At the DFT (r2SCAN) level, LiMgPd (space group P4mm) shows a crystallographic density Dx of 4.65 g/cm³, an energy relative to the most stable decomposition products of 33 meV per atom, a cohesive energy (E_coh) of 2.91 eV/atom and a total DOS at the Fermi energy of 0.36 per eV per atom.
At the DFT (r2SCAN) level, Ra5Cl2F8 (space group R3m) shows a crystallographic density Dx of 6.71 g/cm³ and a cohesive energy (E_coh) of 4.90 eV/atom.